Simulation summary

Au3Ni3Sn2 in No. 6 (+1% biaxial strain parallel to (001)) was studied in MACE-MPA-0 (machine-learned potential), where its energy relative to the unstrained cell equals 1.129 meV/atom and its mean in-plane stress, positive in tension equals 1.129 GPa.
Within MACE-MPA-0+D3(BJ) (machine-learned potential), 2H-tungsten diselenide (+1% biaxial strain parallel to (0001), zero out-of-plane strain) is found to have an energy relative to the unstrained cell of 2.821 meV/atom and a mean in-plane stress, positive in tension of 2.133 GPa.